Q: What does r2SCAN give for the Ti-Nb-Fe compound Ti₃NbFe (space group C2/m)?
A: The density of states at the Fermi level is 0.76 per eV per atom.